Calculated properties

Q: What does HSE06 ΔSCF on r2SCAN geometries give for an In atom (with a share of the trapped electrons; neighbours O at 2.10, 2.24, 2.26 and 2.38 Å; nearest metal In at 2.95 Å; 2.73 Å from the defect) at an O vacancy holding one H (charge -1; as H on metal; the missing O was bonded to 2 In and 1 Ga; nearest metals Ga at 1.6 Å, In at 2.1 Å, In at 2.7 Å, Ga at 3.5 Å and Ga at 3.6 Å) in amorphous InGaZnO4 quenched at 270 K/ps (remark: not checked against measurements; a learned potential made the glass; it may ionize in a larger cell; metals trap two of the electrons, and in HSE06 such forms are almost never as stable as charge +1; without the cell's charged background, about 0.2 eV higher per unit of positive charge)?
A: The In 3d core-level binding energy shift relative to the In average in the defect-free film is -0.54 eV.